Calculated properties

Crystal & System & Theory & Length of the new H-N bond in the product [Å] \\
\hline
TiN(100) (clean surface) & reaction toluidine → C7H8N* + H* (by C-H scission, with the H going to the surface's N; toluidine = p-toluidine), 1.16 nm² supercell & r2SCAN+rVV10 & 1.03 \\